{"compound": "tetragonal CaLa2CBi", "space_group": "P4/mmm", "system": "neutral C vacancy, 30-atom cell, from the pure elements", "method": "HSE06", "remark": "doubtful: it includes the strain energy of another functional's geometry", "formation energy [eV]": 0.79}
{"compound": "trigonal Hf2NbS3Te3", "space_group": "P3m1", "system": "neutral Hf vacancy (next to 6 S), 36-atom cell, from the pure elements", "method": "r2SCAN+D3(BJ)", "formation energy [eV]": 8.89}
{"compound": "cubic platinum germanide (Pt7Ge)", "space_group": "Fm-3m", "system": "neutral Ge vacancy, 32-atom cell, Pt-rich", "method": "LDA", "remark": "doubtful: it includes the strain energy of another functional's geometry", "formation energy [eV]": 0.85}
{"compound": "hexagonal Au-Sn compound Au2Sn3", "space_group": "P63/mmc", "system": "neutral Au vacancy, 40-atom cell, Sn-rich", "method": "LDA", "remark": "doubtful: it includes the strain energy of another functional's geometry", "formation energy [eV]": 0.63}
{"compound": "YSc4In3N8", "space_group": "C2/m", "system": "neutral N vacancy (next to 1 In and 5 Sc), 32-atom cell, from the pure elements", "method": "PBEsol", "formation energy [eV]": 3.09}
{"compound": "rhombohedral Ti-Al compound Ti7Al6", "space_group": "R-3m", "system": "neutral Ti vacancy (14-fold site), 52-atom cell, Ti-rich", "method": "PET-MAD-S 1.6 (machine-learned potential)", "formation energy [eV]": 2.36}
{"compound": "trigonal Pt-Au compound Pt3Au2", "space_group": "P-3m1", "system": "neutral interstitial C atom, 35-atom cell, Au-rich", "method": "PBEsol", "remark": "doubtful", "formation energy [eV]": 0.88}
{"compound": "tetragonal barium calcium rhodium germanide (BaCaRh2Ge2)", "space_group": "P4mm", "system": "neutral Rh vacancy, 24-atom cell, from the pure elements", "method": "optB88-vdW", "formation energy [eV]": 1.51}
{"compound": "tetragonal La-Ta-Ru compound LaTa2Ru3", "space_group": "P4/mmm", "system": "neutral Ru antisite on the Ta site, 24-atom cell, from the pure elements", "method": "r2SCAN+SOC", "remark": "doubtful: it includes the strain energy of another functional's geometry", "formation energy [eV]": 2.33}
{"compound": "Mg3La4Ag", "space_group": "P4/mmm", "system": "neutral N interstitial, 32-atom cell, from the pure elements", "method": "HSE06", "remark": "doubtful: it includes the strain energy of another functional's geometry", "formation energy [eV]": -2.35}
{"compound": "monoclinic MoOCl3 (molybdenum oxytrichloride)", "space_group": "C2", "system": "neutral Cl vacancy (site 1 of 3), 30-atom cell, from the pure elements", "method": "LDA", "remark": "doubtful: it includes the strain energy of another functional's geometry", "formation energy [eV]": 3.16}
{"compound": "Y3ScO", "space_group": "Pm-3m", "system": "neutral Sc interstitial, 35-atom cell, from the pure elements", "method": "r2SCAN+SOC", "remark": "doubtful: it includes the strain energy of another functional's geometry", "formation energy [eV]": 3.24}